Simulation summary

PET-OMat-S (machine-learned potential) run on La2 Ni1 Rh3 (space group #166), Au_Rh center, 1 in 12 finished: substitution energy = 0.07 eV
LDA run on Ge1 I2 La2, Br_I center in a sheet, 1 in 14 (remark: doubtful: it includes the strain energy of another functional's geometry) finished: substitution energy = -0.50 eV
HSE run on C1 Ce1 Mo2 Si2 (space group #123), Ga_Si center, 1 in 8 finished: substitution energy = 0.39 eV
HSE run on Ag7 Au3 Ga1 (space group #143), Cd_Ag center (next to 7 Ag, 2 Au and 2 Ga), 1 in 21 finished: substitution energy = -0.16 eV
HSE06+D3(BJ) run on Hf1 S6 Se2 Zr3 (space group #10), Ta_Zr center (site 3 of 3), 1 in 6 (remark: doubtful: it includes the strain energy of another functional's geometry) finished: substitution energy = 2.29 eV
HSE run on Bi2 Pd6 Sn1 (space group #8), As_Sn center, 1 in 4 (remark: doubtful) finished: substitution energy = 1.21 eV
r²SCAN run on F6 Ga1 Tl1 (space group #148), Zn_Ga center, 1 in 4 finished: substitution energy = 4.39 eV
HSE run on As1 In6 P3 Sb2 (space group #6), Si_P center (site 2 of 3), 1 in 6 (remark: doubtful: it includes the strain energy of another functional's geometry) finished: substitution energy = 1.64 eV